Computed values

uncovered (111) face of nickel, surface Ni atom (bonded to H and 9 Ni; level with the adsorbate-free surface's top heavy atom; one of 2 alike) beside the adsorbed product of the step NH3 → NH2* + H* (NH3 dissociates at a bond to H), adsorbate coverage of 1.20 per nm² by r2SCAN ΔSCF on r2SCAN+rVV10 geometries (remark: the product may have lower forms; about the mean of a spin-split line) → Ni 2p3/2 CLS relative to the substrate component -0.23 eV, initial-state contribution to the Ni 2p3/2 core-level shift relative to the substrate peak -0.42 eV, Ni 2p3/2 XPS shift due to final-state effects, measured from the substrate's own peak 0.19 eV
α-cristobalite SiO₂(101) slab with single (Q3) silanols at a coverage of 4.9 nm⁻², Ni atom (in CHNiO2; bonded to 2 O and C, and to 2 O of the surface) of the adsorbed product of the step O-Ni(C5H5)* + HCOOH → O-Ni(O2CH)* + CpH (earlier: NiCp2 binds at O-H and loses Cp as CpH), adsorbate coverage of 0.61 per nm² by r2SCAN ΔSCF on r2SCAN+rVV10 geometries (remark: not checked against measurements; the product may have lower forms; less sure, as electrons probably drifted into a level that the hole pulls down; about the mean of a spin-split line; functionals disagree widely; less sure for a transition metal in a compound) → Ni 2p3/2 binding energy shift relative to Ni bonded to 4 C in gas-phase Ni(CO)₄ -0.31 eV, core-hole screening part of the Ni 2p3/2 CLS relative to Ni coordinated to 4 C in an isolated Ni(CO)₄ molecule -0.08 eV
uncovered (111) face of iridium, Ni atom (in C3NiO3; bonded to 3 C, and to 3 Ir of the surface) of the adsorbed product of the step Ni(CO)4 → Ni(CO)3* + CO*, adsorbate coverage of 0.98 per nm² by PBEsol ΔSCF on r2SCAN+rVV10 geometries (remark: not checked against measurements; the product may have lower forms; less sure for a transition metal in a compound) → EB(Ni 2p3/2) + Φ(adsorbate-free surface) − EB(Ni 2p3/2 of Ni bonded to 4 C in gas-phase Ni(CO)₄) -3.15 eV
Si(100)-(2×1) with two H atoms per dimer, one at each end, Ni atom (in C5H5Ni; bonded to 5 C, and to 3 Si of the surface) of the adsorbed product of the step Si-H* + NiCp2 → Si-Ni(C5H5)* + CpH, adsorbate coverage of 0.85 per nm² by PBEsol ΔSCF on r2SCAN+rVV10 geometries (remark: not checked against measurements; the product may have lower forms; less sure for a transition metal in a compound) → Ni 2p3/2 binding energy shift relative to Ni bonded to 4 C in gas-phase Ni(CO)₄ -3.74 eV